transition-state theory on optB88-vdW//r2SCAN+rVV10 (no better than guessing on published processes) predicts that the initial uptake of (2,4-dimethylpentadienyl)(ethylcyclopentadienyl)ruthenium with no inhibitor on model Cu native oxide (Cu$_2$O(100), [μ-OH] = 5.6 nm⁻²) vs. a-SiO$_2$ ([OH] = 4.1 nm⁻²) (10 Pa precursor partial pressure) (remark: r2SCAN+rVV10 missed its lab check on sticking probabilities; first steps on ideal surfaces, not a film's selectivity; one patch of a glass that a learned potential made; the slab has a lower form; this approach missed its lab check on selectivity; uptake on SiO2 is rough; uptake on oxidised Cu may be too low) has a log₁₀ of the uptake-rate ratio of oxidized Cu to SiO$_2$ at 250 °C of -2.4 and a log₁₀ of the uptake-rate ratio of oxidized Cu to SiO$_2$ at 350 °C of -3.1.